the reaction SiHCH3* → SiCH3* + H* on Si-terminated IrSi(011) (axes b < a < c) | r2SCAN+rVV10//rev-vdW-DF2 (remark: not checked against measurements) | reaction energy with each species adsorbed separately: -0.06 eV
Ru (0001), bare, reaction RuO4 → RuO3* + O* at a full inhibitor layer of butanal (bound by butanal → C4H7O* + ½ H2; 3.8 per nm²), 1.57 nm² cell | optB88-vdW//r2SCAN+rVV10 (remark: not checked against measurements; the inhibitors move aside, over an unknown barrier) | reaction energy with the products still adsorbed, referenced to the separated reactants: -3.35 eV
reaction W((CH3)3CN)2(N(CH3)2)2* → W((CH3)3CN)2(N(CH3)2)* + N(CH3)2* on W(110) | RPBE//rev-vdW-DF2 (remark: this method puts whole depositions too far uphill) | reaction energy with each species adsorbed separately: -1.41 eV
amorphous HfO2 surface with an OH density of 6.7 nm⁻², reaction O-H* + HfCp(NMe2)3 → O-Hf(C5H5)(NMe2)2* + HNMe2 (HfCp(NMe2)3 = (cyclopentadienyl)tris(dimethylamido)hafnium) at a full inhibitor layer of acetylacetone (enol) (bound by Hacac + OH* → C5H7O2* + H2O; 3.3 per nm²), 1.19 nm² cell | optB88-vdW//r2SCAN+rVV10 (remark: not checked against measurements; a surface atom is drawn up, over an unknown barrier; one patch of a glass that a learned potential made) | reaction energy with the products still adsorbed, referenced to the separated reactants: 0.16 eV | reaction energy from the separated reactants to the separated products: 0.39 eV
the reaction SiF2I* → SiF2* + I* on Si-terminated tetragonal MoSi2(112) | optB88-vdW//rev-vdW-DF2 (remark: not checked against measurements) | reaction energy with each species adsorbed separately: -0.24 eV
the reaction CHC(O)O* → CO2* + CH* on Cu(111) | r2SCAN+rVV10//rev-vdW-DF2 (remark: not checked against measurements) | reaction energy with each species adsorbed separately: 0.25 eV
Al(CH3)(ads) → Al(ads) + CH3(ads) on NiAl(110) with mixed Al/Ni termination | RPBE//rev-vdW-DF2 (remark: this method puts whole depositions too far uphill) | reaction energy with each species adsorbed separately: 1.63 eV
CH3CH2OH* → CH3CHOH* + H* on Rh(111) precovered with 6.0 Cl/nm², 1.01 nm² cell | r2SCAN+rVV10//rev-vdW-DF2 (remark: not checked against measurements; the slab's lower magnetic state isn't used) | reaction energy with each species adsorbed separately: 0.23 eV